| Crystal | Space group | Case | Theory | Remark | Result |
|---|---|---|---|---|---|
| monoclinic Mg₅O₆Zn | #12 | - | PBEsol | - | lattice parameter a 13.01 angstrom; cell parameter along the b axis 2.989 angstrom; unit-cell parameter c 5.970 angstrom; density 4.158 g/cm³; mean distance to the closest neighbouring atom 2.103 angstrom; interaxial angle β in the conventional cell 103.3 degrees |
| tetragonal In₄N₅Y | #87 | biaxially strained by -0.75% in the (001) plane | mBJ | - | hole conductivity effective mass (directional harmonic mean) 0.679 m_0 |
| trigonal AlAs₂B₃N₆ | #156 | 6 GPa | PBE+D3(BJ) | - | density of states within about 0.4 eV of the Fermi energy 0.176 states/eV per atom |
| trigonal CaMg₂Sb₂ | #164 | - | PBE | - | hole conductivity effective mass (directional harmonic mean) 0.209 m_0 |
| cubic BaBiNaO₆Zr | #216 | biaxially strained by +0.5% in the (001) plane | vdW-DF-C09 | doubtful | hole conductivity effective mass (directional harmonic mean) 1.500 m_0 |
| VReS4 | - | sheet | LDA | - | VBM depth below vacuum 5.80 eV |
| orthorhombic CuSe | #63 | biaxially strained by -1.6% in the (001) plane | PBEsol | doubtful | mean in-plane stress σ_∥ (positive = tensile) -3.574 GPa |
| TaTi2Al6 | C222 | - | PET-OMat-S (machine-learned potential) | - | formation enthalpy -0.14 eV atom⁻¹ |